Simulation summary

| Formula | Space group | Functional | Remark | Average electron effective mass [m0] |
|---|---|---|---|---|
| orthorhombic KTlInTaSe4 | I222 | DFT-LDA | - | 0.91 |
| monoclinic Rb2Na4Ag2SO3 | Pm | DFT-LDA | - | 0.68 |
| tetragonal Mg2AgAlS4 | I-42m | r2SCAN+D3(BJ) | - | 0.26 |
| AuAlSe2 | I-42d | r2SCAN meta-GGA | - | 0.09 |
| orthorhombic Ga5AlN6 | C222 | r2SCAN meta-GGA | - | 0.20 |
| orthorhombic Bi2S2Se | Immm | DFT-LDA | doubtful | 0.16 |
| triclinic CuInGeTe3Se | P1 | GGA-PBEsol | doubtful | 0.34 |
| cubic CsRbKP | F-43m | LDA (VWN) | - | 0.14 |
| triclinic Po3SeS5 | P1 | HSE06+D3(BJ) | doubtful | 0.47 |
| trigonal CdBeSSe | P3m1 | optB86b-vdW | - | 0.20 |
| rhombohedral KLu2NbO6 | R3 | r2SCAN meta-GGA | doubtful | 3.67 |
| In2Ti2O7 | C2/m | N12 | doubtful | 1.71 |